DFT results

compound	system	theory	remark	standard deviation across samples of the minimum formation energy plus long-range diffusion barrier, charge +2 [eV]
O vacancy in amorphous In–Ga–Zn–O with a cation ratio In:Ga:Zn of 10:1:1	E_F at the CBM, referenced to ½O₂	HISS	a learned potential made the glass; not checked against measurements	0.21